Computed values

Formula; Space group; System; Functional; DOS near EF (about ±0.4 eV) [states/eV per atom]
monoclinic Au3Cu5Sn8; Pm; +3% axial strain along [001] at fixed cross-section; r²SCAN; 0.316